formula  space group  method  E_form [eV per atom]
Ca-Ta-Ir-Ga compound Ca₂TaIr₄Ga₃  P4̄m2, tetragonal  r2SCAN  -0.7